At the DFT-r2SCAN level, Sr$_3$Ga$_2$As$_4$ (space group C2/m) (uniaxial strain ε = +0.5% along [010]) shows a cell volume per atom of 27.6 Å3/atom. According to DFT-PBEsol, Zn$_9$Se$_8$ (space group Fm$\bar{3}$m) (at the lattice parameters of Co$_9$Se$_8$) has an avg. NN distance r$_{NN}$ of 2.247 Å and a mean first-shell distance at the Zn site of 2.390 Å. According to optB88-vdW, K$_2$CdZnF$_6$ (space group Fm$\bar{3}$m) (at the lattice parameters of Rb$_2$CdZnF$_6$) (remark: doubtful: the differences between the cells may be largely numerical noise or rounding) has a G$_{Hill}$ of 30.23 GPa, an aggregate Young's modulus Y (VRH) of 78.52 GPa, a C11 of 119.9 GPa, a C12 of 37.66 GPa and a C44 of 24.57 GPa. At the DFT-r2SCAN level, V$_3$Zn$_2$ (space group I4/mmm) (uniaxial strain ε = +1% along [110]) shows a cell volume per atom of 13.4 Å3/atom. At the PET-OMat-S+D3(BJ) (machine-learned potential) level, Sc$_5$YN$_6$ (space group P4/mmm) shows a cell volume per atom of 11.8 Å3/atom. According to EAM (force field), CuAgNi$_2$Al$_2$ (space group Amm2) (remark: doubtful: it relaxed to a cell whose proportions differ from the given one's by over 8%) has a cell volume per atom of 14.4 Å3/atom. According to SevenNet-l3i5 (machine-learned potential), Fe$_4$CoIn$_5$ (space group P4/mmm) (remark: without LO-TO splitting) has a top zone-centre optical mode of 204 cm⁻¹. At the r²SCAN+rVV10 level, SnC6Si (space group Amm2) (+2% uniaxial strain along [010]) (remark: doubtful: the k-mesh, or the interpolation on it, may be too coarse) shows an optical reflectance for 589 nm light of 12.47 %, a n at 589 nm of 1.506 and an extinction coefficient at 589 nm of 0.776.